First-principles data

Compound	Space group	Theory	Result
Rb2YbNb2O7	I4/mmm	r2SCAN meta-GGA	volume 14.8 Å³ per atom
TiF	P3m1	r²SCAN+U+rVV10	states at the Fermi level per eV per atom of its element (Ti 3d) 0.27; states at the Fermi level per eV per atom of its element (F 2p) 0.010
Pd8SnTe2	Cm	r2SCAN meta-GGA	electrons per atom (filled shells, Te 5s) 1.7; band centre from the Fermi level (filled shells, Te 5s) -12.89 eV; electrons per atom (filled shells, Te 5p) 4.0; band centre from the Fermi level (filled shells, Te 5p) -5.16 eV
Ba3Te2O9	R-3c	r²SCAN shifted to the HSE06 gap	refractive index at long wavelengths 1.89; electronic permittivity 3.56; refractive index at 589 nm 1.92; birefringence at long wavelengths 0.026; birefringence at 589 nm 0.026; Abbe number 43
C11H9Br3Cu2N2O2	P-1	r²SCAN+rVV10	energy above hull 237 meV/atom; cohesive energy 4.81 eV/atom; density 2.69 g/cm³
OsSe2Br12	C2/m	r²SCAN+rVV10	shear modulus 5.4 GPa; Young's modulus 14.1 GPa; Poisson ratio 0.31; density 4.75 g/cm³; hydrostatic bulk modulus 12.2 GPa; universal anisotropy index 4.4
AgCu2MgO2(SeO4)2	P1	r²SCAN+U	electrons per atom (filled shells, O 2p) 5.0; band centre from the valence band top (filled shells, O 2p) -3.45 eV
VNi6Ge	P4/mmm	r2SCAN meta-GGA	reflectance (450 nm) 63 %; reflectance (550 nm) 68 %; reflectance (633 nm) 68 %; reflectance (650 nm) 68 %
OsAsSe	P21/c	r2SCAN meta-GGA	mean Bader basin volume (Os) 17.0 Å³; mean Bader basin volume (As) 17.6 Å³; mean Bader basin volume (Se) 18.9 Å³
Ba4PdIn	C2/c	r2SCAN meta-GGA	magnetisation 0.031 T; spin polarisation at Fermi level 35 %
NaTlTe2	P-6m2	r²SCAN+rVV10	nearest neighbours (Te–Te) 2.87 Å; nearest neighbours (Na–Te) 3.20 Å; nearest neighbours (Tl–Te) 3.41 Å
Sc6As5Te	C2/m	r2SCAN meta-GGA	bulk modulus 88 GPa